{"compound": "hydroxylated MgO(111) surface (13.1 bridging OH per nm²) after substitution of 1.1 OH per nm² with Cl", "system": "0.92 nm² cell", "method": "r²SCAN+rVV10", "remark": "from a provisional projection", "Cl-Mg ICOHP (avg.), added Cl attached to 3 Mg [eV]": -0.92, "mean ICOBI per Cl–Mg bond, added Cl with 3 Mg neighbors": 0.11}